niningerite (magnesium monosulfide); LDA (VWN); calculated band gap 2.59 eV